First-principles data

* Ga6IrY (P4/mmm): r²SCAN bandwidth of hyperbolic dispersion 0.00 eV, ⟨ε2^inter⟩ (800–2500 nm) 38
* Hf2Pr2O5S2 (I4/mmm): r²SCAN (remark: 4f levels left out) energy above the convex hull 0.0 meV per atom, calculated density 6.75 g/cm3, ΔHf (incl. SOC) -3.378 eV/atom
* IrMnNi2O8 (Cmmm): r2SCAN+U shortest Mn–O distance 1.83 Å, shortest Ir–O distance 1.84 Å, shortest Ni–O distance 1.94 Å
* RbK2Au3Sb2 (R-3m): r2SCAN+rVV10 rubidium electric field gradient (Vzz) -1.37 ×10²¹ V/m², asymmetry parameter η of the Rb EFG tensor 0.00, Rb quadrupolar coupling constant CQ (absolute value) 4.41 MHz, highest nuclear quadrupole resonance frequency of rubidium 2.20 MHz, potassium electric field gradient (Vzz) 1.51 ×10²¹ V/m², asymmetry parameter η of the K EFG tensor 0.00
* C8H3BrS3 (P21/c): r2SCAN+rVV10 bromine electric field gradient (Vzz) 76.6 ×10²¹ V/m², asymmetry parameter η of the Br EFG tensor 0.07, Br quadrupolar coupling constant CQ (absolute value) 571 MHz, highest nuclear quadrupole resonance frequency of bromine 286 MHz
* In6NiCa (P4/mmm): r²SCAN electronic DOS at the Fermi energy 0.32 per eV per atom
* BaAg2HfSe4 (I222): r2SCAN+rVV10 shortest Hf–Se distance 2.52 Å, shortest Ag–Se distance 2.56 Å, shortest Ba–Se distance 3.40 Å
* ZrPtAl (P-62c): r²SCAN color coordinate L* 81, CIE a* -4, CIELAB yellow-blue coordinate b* 6, C* (CIELAB color) 7
* Ir5NiNb2 (Amm2): r²SCAN shortest Ir–Ir distance 2.66 Å, shortest Ni–Ir distance 2.68 Å, shortest Nb–Ir distance 2.70 Å
* Ti5Ta5Mo2 (C2/m): r²SCAN bandwidth of hyperbolic dispersion 0.00 eV, ⟨ε2^inter⟩ (800–2500 nm) 59
* Ir5Ti4Mg (P4/mmm): r²SCAN number of electrons in occupied 3d states per Ti atom 2.8, Ti 3d-band center vs. EF (occupied states) -3.16 eV, number of electrons in occupied 5d states per Ir atom 8.1, Ir 5d-band center vs. EF (occupied states) -3.62 eV
* Ti3ZnB4 (Pmmm): r²SCAN zinc electric field gradient (Vzz) -0.39 ×10²¹ V/m², asymmetry parameter η of the Zn EFG tensor 0.33, Zn quadrupolar coupling constant CQ (absolute value) 1.16 MHz, highest nuclear quadrupole resonance frequency of zinc 0.342 MHz